DFT results

According to DFT (PBEsol), Nb4Al3 (space group P6/mmm, no. 191) has a phonon-limited resistivity at 300 K of 58.4 μΩ cm.
According to DFT (PBEsol), SrAgIn2Sn (space group I4mm, no. 107) has a phonon-limited resistivity at 300 K of 15.5 μΩ cm.
At the r2SCAN meta-GGA level, Ir2ZnGa (space group P4/mmm) shows a phonon-limited resistivity at 300 K of 3.0 μΩ cm.
At the r2SCAN meta-GGA level, Ti2AlSn (space group I-4m2) shows a phonon-limited resistivity at 300 K of 26.4 μΩ cm.
At the r2SCAN meta-GGA level, PtCu (space group P4/mmm, no. 123) shows a phonon-limited resistivity at 300 K of 6.0 μΩ cm.
At the r2SCAN meta-GGA level, SrPtAs (space group I41md) (remark: doubtful) shows a phonon-limited resistivity at 300 K of 42.3 μΩ cm.
According to r2SCAN meta-GGA, Ti3Pt2Ga (space group P4/mmm) has a phonon-limited resistivity at 300 K of 31.4 μΩ cm.
According to r2SCAN meta-GGA, ZrNbMoN3 (space group P6322, no. 182) has a phonon-limited resistivity at 300 K of 71.2 μΩ cm.
According to r2SCAN meta-GGA, PtAgCu6 (space group P4/mmm, no. 123) has a phonon-limited resistivity at 300 K of 3.0 μΩ cm.
According to r2SCAN meta-GGA, LaZnSi (space group P-6m2, no. 187) has a phonon-limited resistivity at 300 K of 68.5 μΩ cm.
According to DFT (PBEsol), ScPt2Ag (space group I4/mmm, no. 139) (in the ScPt2Zn lattice) has a phonon-limited resistivity at 300 K of 7.3 μΩ cm.
According to DFT (PBEsol), Pt2CuAu (space group I4/mmm) has a phonon-limited resistivity at 300 K of 10.4 μΩ cm.
According to r2SCAN meta-GGA, LiAgZn2 (space group Fm-3m, no. 225) has a phonon-limited resistivity at 300 K of 7.4 μΩ cm.
At the DFT (PBEsol) level, Mg3Sc4Zr (space group P4/mmm, no. 123) shows a phonon-limited resistivity at 300 K of 50.4 μΩ cm.
According to DFT (PBEsol), Pt2PdGa (space group Fmmm, no. 69) has a phonon-limited resistivity at 300 K of 21.8 μΩ cm.
According to DFT (PBEsol), Nb4ZnC2S (space group P-6m2, no. 187) has a phonon-limited resistivity at 300 K of 40.6 μΩ cm.
At the DFT (PBEsol) level, HfTaGa (space group Fmmm, no. 69) shows a phonon-limited resistivity at 300 K of 29.4 μΩ cm.
At the r2SCAN meta-GGA level, ScNbC2 (space group R-3m, no. 166) shows a phonon-limited resistivity at 300 K of 26.0 μΩ cm.
At the r2SCAN meta-GGA level, MoNb5N6 (space group P-62m) shows a phonon-limited resistivity at 300 K of 17.3 μΩ cm.
At the r2SCAN meta-GGA level, W2PtAg (space group Amm2, no. 38) shows a phonon-limited resistivity at 300 K of 89.7 μΩ cm.
According to DFT (PBEsol), Ta2WVP4 (space group P-6m2) has a phonon-limited resistivity at 300 K of 25.1 μΩ cm.
At the DFT (PBEsol) level, Hf2ZrN2 (space group R3m, no. 160) shows a phonon-limited resistivity at 300 K of 98.6 μΩ cm.
According to r2SCAN meta-GGA, WAgPtNi (space group I-4m2, no. 119) has a phonon-limited resistivity at 300 K of 36.8 μΩ cm.
According to r2SCAN meta-GGA, TiHfCN (space group I-4m2, no. 119) has a phonon-limited resistivity at 300 K of 20.3 μΩ cm.
At the DFT (PBEsol) level, BaLaAg2Sb2 (space group P-3m1, no. 164) shows a phonon-limited resistivity at 300 K of 96.5 μΩ cm.
According to DFT (PBEsol), LaPdGaZn (space group R3m, no. 160) has a phonon-limited resistivity at 300 K of 57.0 μΩ cm.
At the r2SCAN meta-GGA level, MoAs (space group P-6m2, no. 187) shows a phonon-limited resistivity at 300 K of 14.4 μΩ cm.
At the DFT (PBEsol) level, Ti2RhAl8 (space group P4/mmm) shows a phonon-limited resistivity at 300 K of 20.7 μΩ cm.
According to DFT (PBEsol), YSc3Zn4 (space group P4/mmm) has a phonon-limited resistivity at 300 K of 46.6 μΩ cm.
At the DFT (PBEsol) level, Hf3ZrAl2 (space group P-3m1) (on the lattice of Hf3NbAl2) shows a phonon-limited resistivity at 300 K of 44.4 μΩ cm.
According to DFT (PBEsol), MgAgZn2 (space group I4/mmm, no. 139) has a phonon-limited resistivity at 300 K of 6.8 μΩ cm.
According to r2SCAN meta-GGA, La2Ir2Zn (space group Immm) has a phonon-limited resistivity at 300 K of 50.0 μΩ cm.